DFT results

PBEsol+DMFT gives a (100)-oriented surface of LaRhGa (space group P4/nmm) (8.6 Å thick) a largest paramagnetic-state d-shell local moment at long times of 0.041 Bohr magnetons, a largest instantaneous d-electron local moment of 1.203 Bohr magnetons and a mass enhancement factor of 1.024.
MACE-MPA-0 (machine-learned potential) gives Co<sub>3</sub>Cu<sub>4</sub>Al<sub>7</sub> (space group P4/mmm) a Hill shear modulus of 64.24 GPa, a VRH-averaged elastic modulus E of 168.8 GPa, a C11 of 211.2 GPa, a C12 of 123.7 GPa, a C13 of 128.6 GPa and a C33 of 180.8 GPa.